## Li2HfTiRh2Pb2 (P-4m2)
PBEsol+SOC results
energy of mixing from LiHfRhPb and LiTiRhPb in the F-43m structure: 2.647 meV/atom